DFT results

zirconium titanium telluride (ZrTiTe₃) (space group P2₁/m)
functional: SCAN+rVV10
electronic DOS in a window of about ±0.2 eV centered on the Fermi energy: 0.480 states/eV per atom

manganese iron boride (MnFeB₂) (space group Amm2), (010) slab, t_film = 8.7 Å
functional: DFT (PBEsol)
electronic DOS in a window of about ±0.2 eV centered on the Fermi energy: 0.539 states/eV per atom
spin polarization P close to the Fermi level: -23.32 %
max. atomic spin moment ms: 2.811 μB

intermetallic Ta₁₁Nb (010) surface (space group Cmmm), t_film = 13.9 Å
functional: hybrid DFT (HSE06)
electronic DOS in a window of about ±0.2 eV centered on the Fermi energy: 1.008 states/eV per atom

WMoTe4 (space group Pmn21), sheet, 2 layers
functional: optB88-vdW
electronic DOS in a window of about ±0.2 eV centered on the Fermi energy: 0.190 states/eV per atom

hafnium iridium germanide (HfIrGe) (space group Pnma), (100) slab, t_film = 6.5 Å
functional: BEEF-vdW
electronic DOS in a window of about ±0.2 eV centered on the Fermi energy: 0.695 states/eV per atom

intermetallic Sc₃PdGa₂, (101)-oriented slab, ~9 Å slab cut parallel to {310} of the cubic parent structure, with In occupying the outermost Ga sites
functional: hybrid DFT (HSE06)
electronic DOS in a window of about ±0.2 eV centered on the Fermi energy: 0.575 states/eV per atom

intermetallic ScPtAgZn (110) surface (space group F4̄3m), t_film = 11.3 Å
functional: DFT-LDA
electronic DOS in a window of about ±0.2 eV centered on the Fermi energy: 0.482 states/eV per atom

Mg6Ir2Rh (space group P-3m1), (0001) surface, 8.4 Å film
functional: hybrid DFT (HSE06)
electronic DOS in a window of about ±0.2 eV centered on the Fermi energy: 0.326 states/eV per atom

intermetallic Mo₃IrPt₂ (001) surface (space group P2/m), t_film = 13.3 Å
functional: DFT (PBEsol)
electronic DOS in a window of about ±0.2 eV centered on the Fermi energy: 0.731 states/eV per atom

Sc₅GeTe₄ (space group I4/m)
functional: r2SCAN+SOC
electronic DOS in a window of about ±0.2 eV centered on the Fermi energy: 0.607 states/eV per atom

intermetallic CrIr₄, (110)-oriented slab, ~8 Å slab cut parallel to {210} of the cubic parent structure, with Co occupying the outermost Ir sites
functional: hybrid DFT (HSE06)
electronic DOS in a window of about ±0.2 eV centered on the Fermi energy: 0.514 states/eV per atom
spin polarization P close to the Fermi level: 30.19 %
max. atomic spin moment ms: 3.042 μB

Ba2Pd6AlSb (space group R-3m)
functional: optB88-vdW
electronic DOS in a window of about ±0.2 eV centered on the Fermi energy: 0.378 states/eV per atom